bare Rh(111) slab, surface Rh atom (bonded to 9 Rh, and to N of the adsorbate; 0.3 Å above the adsorbate-free surface's top heavy atom; one of 4 alike) beside reacted Ta(NMe2)5 (split into C8H24N4Ta (on Rh) and C2H6N (on Rh)), adsorbate coverage of 1.01 per nm² by r2SCAN ΔSCF on r2SCAN+rVV10 geometries (remark: its lab check passed, but had no case like this; other products may be lower) => Rh 3d5/2 BE (vs. E$_F$, one-point calibration to experiment) 307.11 eV, XPS chemical shift of Rh 3d5/2 from the substrate component -0.11 eV, initial-state contribution to the Rh 3d5/2 core-level shift relative to the substrate peak -0.28 eV, core-hole screening contribution to the Rh 3d5/2 BE shift relative to the substrate signal 0.17 eV